Formula  Functional  Interface spacing [Å]
Pt(111) in contact with MgO(110) (rock salt structure)  r²SCAN+rVV10  2.21